First-principles data

DFT (r2SCAN) gives rhombohedral In2Ag15La2 (space group R-3m) an Im ε_inter at ħω = 0.5 eV of 131, an Im ε_inter at ħω = 0.75 eV of 79, an Im ε_inter at ħω = 1 eV of 39, an Im ε_inter at ħω = 1.25 eV of 23, an Im ε_inter at ħω = 1.5 eV of 16 and an Im ε_inter at ħω = 2 eV of 10.

DFT (r2SCAN) gives trigonal V2ScBaO8 (space group P-3m1) an Im ε_inter at ħω = 3 eV of 0.22 and an Im ε_inter at ħω = 5 eV of 3.1.

DFT (r2SCAN) gives tetragonal AlMn3 (space group I4/mmm) an Im ε_inter at ħω = 0.5 eV of 63, an Im ε_inter at ħω = 0.75 eV of 47, an Im ε_inter at ħω = 1 eV of 29, an Im ε_inter at ħω = 1.25 eV of 22, an Im ε_inter at ħω = 1.5 eV of 20 and an Im ε_inter at ħω = 2 eV of 21.

DFT (r2SCAN) predicts that tetragonal Zn4CuMg5 (space group P4/mmm) has an Im ε_inter at ħω = 0.5 eV of 73, an Im ε_inter at ħω = 0.75 eV of 64, an Im ε_inter at ħω = 1 eV of 74, an Im ε_inter at ħω = 1.25 eV of 51, an Im ε_inter at ħω = 1.5 eV of 26 and an Im ε_inter at ħω = 2 eV of 8.7.

DFT (r2SCAN) gives LaC2 (space group C2/c) an Im ε_inter at ħω = 3 eV of 1.9 and an Im ε_inter at ħω = 5 eV of 2.1.

DFT (r2SCAN) gives tetragonal Al4NiThSi2 (space group P4/mmm) an Im ε_inter at ħω = 0.5 eV of 76, an Im ε_inter at ħω = 0.75 eV of 43, an Im ε_inter at ħω = 1 eV of 44, an Im ε_inter at ħω = 1.25 eV of 33, an Im ε_inter at ħω = 1.5 eV of 26 and an Im ε_inter at ħω = 2 eV of 24.

DFT (r2SCAN) gives Pr2Zn5Pb (space group Cmcm) an Im ε_inter at ħω = 3 eV of 18 and an Im ε_inter at ħω = 5 eV of 7.5.

DFT (r2SCAN) gives orthorhombic Mo5NbTa6 (space group Cmmm) an Im ε_inter at ħω = 3 eV of 20 and an Im ε_inter at ħω = 5 eV of 19.